## thermal (plasma-free) ALD of W on W(110), WOCl4 + H2O chemistry, doses: 10 Pa for 2 s then 100 Pa for 10 s, with 5 s purges
a mean-field microkinetic model on optB88-vdW//rev-vdW-DF2 (worse than guessing on published processes) results
remark: this model missed its lab check; saturation is unsure, as dense layers rebuild the surface; no growth of W, with solid W17O47 favoured; that may be false, as this functional puts deposition too far uphill
net growth per cycle of tungsten at a deposition temperature of 100 °C: 0.00 atoms/nm²
net growth per cycle of tungsten at a deposition temperature of 200 °C: 0.00 atoms/nm²
net growth per cycle of tungsten at a deposition temperature of 300 °C: 0.00 atoms/nm²
net growth per cycle of tungsten at a deposition temperature of 400 °C: 0.00 atoms/nm²